First-principles data

MgTlI3 (P21/m); r²SCAN+rVV10; volume 36.8 Å³ per atom
CsLiHgTe2 (Cmme); DFT-r2SCAN; volume 37.1 Å³ per atom